Formula & Space group & System & Functional & Remark & Result \\
\hline
anatase TiO$_2$ & - & interstitial ruthenium diffusion, path: the lowest for long-range travel, charge +4 & r²SCAN & a rival form or path lies close; the supercell may bias an open shell's anisotropy; not checked against measurements & migration energy E$_m$ at ΔV/V$_0$ = -1.5% (hydrostatic) 1.450 eV; migration energy E$_m$ at ΔV/V$_0$ = +1.5% (hydrostatic) 1.481 eV; E$_m$ at +2% biaxial (001) in-plane strain 1.691 eV; minimum hopping barrier among orientations at ε = -1% under uniaxial stress σ ∥ [100] 1.379 eV; minimum hopping barrier among orientations at ε = +1% under uniaxial stress σ ∥ [100] 1.511 eV \\
CaF$_2$ & Fm$\bar{3}$m & interstitial tin diffusion, path: the lowest for long-range travel, charge +2 & r²SCAN & depends on the cell's size; a rival form or path lies close; not checked against measurements & migration energy E$_m$ at ΔV/V$_0$ = -1.5% (hydrostatic) 2.691 eV; migration energy E$_m$ at ΔV/V$_0$ = +1.5% (hydrostatic) 2.600 eV; minimum hopping barrier among orientations at ε$_{biaxial}$ = -2% in the (001) plane 2.686 eV; minimum hopping barrier among orientations at ε = -1% under uniaxial stress σ ∥ [110] 2.610 eV; minimum hopping barrier among orientations at ε = +1% under uniaxial stress σ ∥ [110] 2.585 eV \\